Simulation summary

monoclinic Pd$_8$Ni$_2$Fe (C2/m) was studied in DFT (r2SCAN), where its N(E$_F$) equals 0.75 per eV per atom.
monoclinic AmCs$_3$O$_2$Cl$_4$ (C2/c) was studied in r2SCAN+rVV10, where its depth of the other spin channel's band edge below the valence band maximum equals 1.44 eV and its energy of the other spin channel's band edge above the conduction band minimum equals 1.59 eV.
Within DFT (r2SCAN), Sc3PdZn3Ge2 (P-62m) is found to have an EFG tensor eigenvalue V$_{zz}$ for Ge of -6.73 ×10²¹ V/m², a quadrupole asymmetry parameter for germanium of 0.00, a Ge quadrupolar coupling magnitude of 31.9 MHz and a position of the highest-frequency peak in the germanium NQR spectrum of 5.32 MHz.
C15H13FN2O (C2) was studied in r2SCAN+rVV10, where its per-atom electron population of the occupied C(2p) states equals 2.7, its centre of gravity of the occupied C 2p states with respect to the top of the valence band equals -4.41 eV, its per-atom electron population of the occupied H(1s) states equals 0.7, its centre of gravity of the occupied H 1s states with respect to the top of the valence band equals -5.50 eV, its per-atom electron population of the occupied O(2p) states equals 4.7 and its centre of gravity of the occupied O 2p states with respect to the top of the valence band equals -2.65 eV.